| Crystal | Space group | System | Functional | Remark | Result |
|---|---|---|---|---|---|
| CH3O(a) → CH3(a) + O(a) on the Mo(110) facet | - | - | optB88-vdW//rev-vdW-DF2 | the same calculation in rev-vdW-DF2 missed its lab check; a stray imaginary mode, so a lower structure may lie near | energy barrier for the surface reaction from the adsorbed initial state 1.19 eV |
| In-Ga-Zn oxide (amorphous, 2:2:1 metal atomic ratio) | - | O atom (bonded to 1 In and 2 Ga; 2.54 Å from the defect) at interstitial H (charge -1; as H on metal; nearest metals Ga at 1.6 Å, In at 1.9 Å, Ga at 2.7 Å, Zn at 3.1 Å and Ga at 3.2 Å) | HSE06 on r2SCAN geometries | such values missed their lab check; a learned potential made the glass; usually not the lowest form at this charge | C_Q (e²qQ/h) of ¹⁷O 5.24 MHz |
| free-standing (-101) slab of monoclinic (P21/c) Hf0.5Zr0.5O2 with 8 cation layers | - | Hf and Zr in alternate planes, at -3% biaxial strain, bare | r2SCAN+rVV10 | not checked against measurements; the k-mesh can miss a band edge | mean IE of the two faces 6.65 eV; χ (mean of both faces) 2.47 eV; calculated electronic band gap (counting any surface states) 4.18 eV |
| V_O in amorphous In-Ga-O (In:Ga = 3:1 at. ratio) | - | 180-atom sample no. 7, Fermi level at the conduction band minimum, against ½O2 | DFT (r2SCAN) | a learned potential made the glass; not checked against measurements | E_f at the most stable site (q = +2) 1.07 eV; E_f at the most stable site (q = 0) 2.76 eV |
| the reaction RhH(PF3)* → Rh(PF3)* + H* on Rh(111) | - | - | harmonic transition-state theory on rev-vdW-DF2 | this method missed its lab check on barriers | log10 of the reverse reaction rate per site in s⁻¹ at unit coverages and 300 °C 13.1 |
| bare (110) face of tungsten | - | reaction Hf(NMe2)4 → C8H23HfN4* + H* (by C-H scission; Hf(NMe2)4 = tetrakis(dimethylamido)hafnium) at a full inhibitor layer of acetic acid (bound by AcOH → C2H3O2* + ½ H2; 7.4 per nm²), less one molecule per cell,, 1.48 nm² cell, gas at 10 Pa | transition-state theory on optB88-vdW//r2SCAN+rVV10 | not checked against measurements; a product has no bond to the surface, and might desorb; with estimated vibrations | log k_b (base 10, backward reaction, s⁻¹) at 250 °C 7.2 |
| In-Ga-Zn oxide (amorphous, 4:2:3 metal atomic ratio) | - | O atom (bonded to 1 In and 1 Ga at 1.78 to 2.05 Å), defect-free, quenched sample 4 | HSE06 on r2SCAN geometries | such values missed their lab check; a learned potential made the glass | C_Q (e²qQ/h) of ¹⁷O 5.14 MHz |
| methylated amorphous SiO2 with 2.8 Si-CH3/nm² and 1.4 OH/nm² (model of SiOCH) | - | reaction OctPO3H2 → C8H18O3P* + H* (by O-H scission, opening one of the surface's Si-O bonds; OctPO3H2 = octylphosphonic acid), 2.90 nm² cell, gas at 10 Pa | transition-state theory on optB88-vdW//r2SCAN+rVV10 | r2SCAN+rVV10 missed its lab check on sticking probabilities; one patch of a glass that a learned potential made; the product can fall back, so it assumes a further step that takes 1 s; the slab may have a lower form; with estimated vibrations | log10 of the net rate per site in s⁻¹ at 150 °C, for this reaction in the absence of competing ones -15.1; log10 of the net rate per site in s⁻¹ at 250 °C, for this reaction in the absence of competing ones -13.3; log10 of the net rate per site in s⁻¹ at 350 °C, for this reaction in the absence of competing ones -14.1; log10 of the net rate per site in s⁻¹ at 450 °C, for this reaction in the absence of competing ones -14.7 |
| interstitial boron at the Σ3 (111)[1-10] symmetric tilt GB in RhAl (CsCl structure type) | - | one solute atom per 0.61 nm² | RPBE | not checked against measurements; the fracture surfaces are metastable | Rice-Wang change in work of separation per solute atom, solute at its most stable site on either fracture surface (negative if embrittling) -0.92 eV |
| MoIr3 | P63/mmc | r2SCAN structure | r2SCAN + Boltzmann transport with a constant mean free path | this method missed its lab check; a component's sign depends on the scattering that is assumed; the bands' parts of the mean Hall coefficient nearly cancel, so unequal scattering could change even its sign | ordinary R_H at 295 K (H ∥ a, low-field limit, negative if electron-like) -0.286 ×10⁻¹⁰ m³/C; normal Hall coefficient at 295 K in a weak magnetic field parallel to c (negative for n-type conduction) 1.93 ×10⁻¹⁰ m³/C; ordinary ⟨R_H⟩ (295 K, B → 0, orientation average) 0.451 ×10⁻¹⁰ m³/C |
| oxygen vacancy in amorphous In–Ga–Zn–O (In:Ga:Zn = 2:3:1) | - | mean over sites, Fermi level at the conduction band minimum, against ½O2 | HISS | a learned potential made the glass; not checked against measurements; some of its traps are shallow in r2SCAN, and may ionise in a larger cell | defect formation energy, q = 0 3.88 eV |
| thermal ALD of TiSi on Si-terminated TiSi(210) (axes b < c < a) from TiBr4, then SiHCl3, then H2 | - | doses: 10 Pa for 2 s then 100 Pa for 10 s then 100 Pa for 10 s, with 5 s purges | a mean-field microkinetic model on r2SCAN+rVV10//rev-vdW-DF2 (worse than guessing on published processes) | this model missed its lab check; no growth of TiSi; that may be false, as this functional puts deposition too far uphill | net per-cycle Si growth at 200 °C 0.00 atoms/nm²; net per-cycle Ti growth at 200 °C 0.00 atoms/nm²; net per-cycle Si growth at 300 °C 0.00 atoms/nm²; net per-cycle Ti growth at 300 °C 0.00 atoms/nm²; net per-cycle Si growth at 400 °C -0.0054 atoms/nm²; net per-cycle Ti growth at 400 °C -0.0054 atoms/nm² |
| dissociation step *Al(CH3)2 → *Al(CH3) + *CH3 on the Al-terminated (001) facet of theta-phase CuAl2 | - | - | optB88-vdW//rev-vdW-DF2 | the same calculation in rev-vdW-DF2 missed its lab check | energy barrier for the surface reaction from the adsorbed initial state 0.06 eV |
| gaseous VCl3(NMe2)⁻ | - | triplet, anion of: trichloro(dimethylamido)vanadium | ωB97X-D3(BJ) | - | smallest vanadium–chlorine internuclear separation (central atom to ligand) 2.275 angstrom; center-to-ligand d_max(V–Cl) 2.288 angstrom; V–N separation 1.858 angstrom; smallest ∠(Cl–V–Cl) 108 °; max. bond angle Cl-V-Cl 112 °; smallest Cl–V–N bond angle 106 ° |
| t-phase Hf0.5Zr0.5O2 (P42/nmc) with 6.25% Sc (cation-site basis) and 1.56% compensating O vacancies (O-site basis) | - | clamped to the polar phase's (111) plane at -1% biaxial strain, in its own lowest orientation, one quasi-random Hf15Zr15Sc2O63 cell | DFT (r2SCAN) | not checked against measurements; the tetragonal cell is distorted, and is tetragonal only on average | ε_∞ (mean) 4.86 |
| diamond-cubic Ge | - | nearest-neighbor V_{Ge}–V_{Ge} pair, at the measured lattice, charge -1, spin 1/2, about Cs symmetry, nucleus: Ge with 3 Ge at 2.47 to 2.49 Å, 4.39 Å from the atom with the most spin | r2SCAN on HSE06 geometries | this charge is never the stable one; may be spin-contaminated; the isotropic part lacks core polarization | ⁷³Ge Fermi contact hyperfine interaction 27.6 MHz; uniaxial part (A∥ − A_iso)/2 of the Ge-73 hyperfine tensor 2.23 MHz |
| Ir(CH2CHCH2)(CH2CHCH)* dissociation into Ir(CH2CHCH2)* and CH2CHCH* on Ir(111) | - | - | r2SCAN+rVV10//rev-vdW-DF2 | this method puts whole depositions too far uphill | ΔE_r (each adsorbed species calculated separately) 0.10 eV |
| gas-phase DEA reaction NbFCl4 + e⁻ → NbFCl3 + Cl⁻ | - | - | B2GP-PLYP-D3(BJ)//ωB97X-D3(BJ) | not checked against measurements | E_th (thermochemical, 0 K) -0.34 eV |
| β-Ga2O3 (C2/m) with Mo on 8.33% of the Ga sites (3.2×10²¹ cm⁻³) | - | periodic array of neutral dopants, site beside 6 O, at the undoped r2SCAN lattice, no spin-orbit coupling | HSE06 on r2SCAN geometries | not checked against measurements; other states lie between the host-like edges | calculated E_g(doped) − E_g(undoped), taken between host-like band edges 0.319 eV; calculated occupied–unoccupied gap of the doped cell on the sampled k-grid 1.619 eV |
| a-GaZnO (Ga:Zn = 1:5) | - | O atom (neighbours Ga at 1.79 Å (which has 4 O), Zn at 1.92 Å (3 O), Zn at 1.93 Å (4 O); 2.71 Å from the defect) at an O vacancy (charge 0; the missing O was bonded to 1 Ga and 2 Zn; nearest metals Ga at 1.6 Å, Zn at 1.6 Å, Zn at 1.7 Å, Zn at 3.2 Å and Ga at 3.3 Å) | LAK ΔSCF on r2SCAN geometries | not checked against measurements; a learned potential made the glass | O 1s chemical shift in binding energy, referenced to the average of all O sites in the defect-free film 0.19 eV |
| 3-atom Bi cluster on a single sheet of h-BN | - | lowest form found, unreacted with the surface | DFT (PBEsol) | the same calculation in r2SCAN+rVV10 missed its lab check | energy per atom to break the cluster up completely into isolated adatoms on the surface 1.85 eV; single-atom removal energy, referenced to an isolated adatom on the surface 2.47 eV; per-atom atomization energy of the supported cluster, to free atoms and the bare surface 1.89 eV |
| fluorinated alpha-Al2O3(0001), 10.2 F/nm² | - | reaction Al* + 3 F* + 2 HCl(g) → Al vacancy + AlFCl2(g) + 2 HF(g) at a top Al atom (originally bonded to 3 F and 3 O), in a rebuilt form of the surface, 1.37 nm² cell | r2SCAN+rVV10 | this method missed its lab check on which materials etch; the starting site has a lower form; the surface has many rebuilt forms, and lower ones may exist | overall reaction energy per removed atom 5.16 eV |
| amorphous InGaZnO4 generated with a cooling rate of 270 K/ps | - | In atom (bonded to 5 O; 3.42 Å from the defect) at an O vacancy holding two H (charge +2; as one H on metal and a hydroxyl; the missing O was bonded to 1 In, 1 Ga and 2 Zn; nearest metals Ga at 1.8 Å, In at 2.1 Å, Zn at 2.4 Å, Zn at 2.5 Å and In at 3.5 Å) | DFT (r2SCAN) | not checked against measurements; a learned potential made the glass; without the cell's charged background, about 0.2 eV higher per unit of positive charge; with the core hole its sign may differ | In 1s XPS binding energy shift (initial-state approximation) referenced to the mean of all In sites in the defect-free film 0.26 eV; In 1s binding energy shift in the initial-state approximation, relative to the same atom without the defect 0.04 eV |
| gaseous c-C4HF7 | - | name: heptafluorocyclobutane | r2SCAN-D4//ωB97X-D3(BJ) | this method's mean absolute error is over its lab check's limit | vertical ionisation energy (VIE) 11.17 eV |